DFT results

r2SCAN run on W3Nb2B2 (C2/m) finished: enthalpy of formation = -0.4 eV per atom
r2SCAN+rVV10 run on SnY2Se (I4_1/amd) finished: enthalpy of formation = -1.5 eV per atom
r2SCAN+rVV10 run on BaSrMgSbAs (Cmc21) finished: enthalpy of formation = -1.2 eV per atom
r2SCAN+rVV10 run on Sn3Cs2Br8 (C2/m) finished: enthalpy of formation = -1.2 eV per atom
r2SCAN+rVV10 run on La5BaSb6 (C2/m) finished: enthalpy of formation = -1.4 eV per atom
r2SCAN run on Zn6CuHf2 (P-3m1) finished: enthalpy of formation = -0.2 eV per atom
r2SCAN+U run on Fe2Na3O6 (C2) finished: enthalpy of formation = -1.5 eV per atom
r2SCAN run on Ir2Fr3O6 (R-3) finished: enthalpy of formation = -1.2 eV per atom